First-principles data

formula; space group; system; functional; remark; result
tin carbide (Sn5C3); Cm; -; DFT-r2SCAN; -; "calculated density 6.410 g/cm^3; average nearest-neighbour interatomic distance 2.275 Å; lattice parameter a 14.58 Å; unit-cell parameter b 3.638 Å; unit cell dimension c 6.867 Å; interaxial angle β in the conventional cell 116.4 °"
Zr5CN4; I4/m; -; DFT (LDA); -; average volume per atom 12 Å³/atom
ReSTe; F-43m; -; SevenNet-0 (machine-learned potential); -; lowest zone-center optical phonon frequency (negative if imaginary) 59.53 cm^-1
TiMoCo4 intermetallic; F-43m; -; revPBE; -; density of states N(E) averaged over approximately E_F ± 0.2 eV 1.847 states/eV per atom
SrVO2Se; P4/mmm; using the SrNbO2Se cell parameters; DFT-PBEsol; -; density of states N(E) averaged over approximately E_F ± 0.2 eV 0.422 states/eV per atom
Sc2S2Se; P-3m1; -; AM05; doubtful; harmonic average of the effective mass of holes over crystal directions 1.184 mₑ
ordered InP0.5As0.25Sb0.25; Pmm2; uniaxial strain ε = +0.75% along [010]; DFT-PBE; -; "strain energy per atom 0.269 meV per atom; uniaxial stress (+ tensile, − compressive) 0.441 GPa"
InB2N2Sb; P3m1; -; rev-vdW-DF2; -; average volume per atom 12 Å³/atom